Computed values

BeCd4SSe4 (space group R3m) was studied in HSE06, where its theoretical Eg equals 1.76 eV.

monoclinic CaTiF6 (calcium fluorotitanate) (space group C2/m) was studied in LAK, where its theoretical Eg equals 5.56 eV.